Simulation summary

We ran DFT-HSE06 on intermetallic Sr3MgAg2 in P4/mmm, tetragonal and found that its density of states within about 0.4 eV of the Fermi level is 0.704 states/eV per atom.

When indium gold bismuth antimonide (In4Au4BiSb3) in P-43m, cubic is calculated with AM05 (remark: doubtful), the density of states within about 0.4 eV of the Fermi level is 0.535 states/eV per atom.

We ran GAM on Zr2Ti3WC6 in P4/mmm and found that its density of states within about 0.4 eV of the Fermi level is 0.297 states/eV per atom.

We ran DFT-r2SCAN on ordered PtSi0.5Ge0.5 in Pmc21, orthorhombic and found that its density of states within about 0.4 eV of the Fermi level is 0.238 states/eV per atom, its highest zone-centre vibration of the computed cell is 388.5 cm⁻¹ and its energy of mixing from PtSi and PtGe in the Pnma structure is 14.63 meV/atom.

When intermetallic Pd9AlIn2 in Immm, orthorhombic (+1.6% biaxial strain parallel to (001)) is calculated with DFT-r2SCAN, the density of states within about 0.4 eV of the Fermi level is 0.478 states/eV per atom, the energy relative to the unstrained cell is 3.809 meV/atom and the mean in-plane stress, positive in tension is 2.231 GPa.

We ran DFT-r2SCAN on intermetallic V3CrW2 in Amm2, orthorhombic and found that its density of states within about 0.4 eV of the Fermi level is 0.920 states/eV per atom, its highest zone-centre vibration of the computed cell is 311.2 cm⁻¹ and its energy of mixing from V2W and Cr2W in the I4/mmm structure is -31.16 meV/atom.

We ran DFT (LDA) on titanium arsenide (Ti3As4) in Pnma, orthorhombic and found that its density of states within about 0.4 eV of the Fermi level is 0.575 states/eV per atom.

We ran DFT-r2SCAN on paramontroseite VO2 in Pnma, orthorhombic (-2.4% biaxial strain parallel to (010)) and found that its density of states within about 0.4 eV of the Fermi level is 0.410 states/eV per atom, its spin polarisation near the Fermi level is 99.89 %, its largest spin moment on one atom is 0.905 μB, its energy relative to the unstrained cell is 6.781 meV/atom and its mean in-plane stress, positive in tension is -4.500 GPa.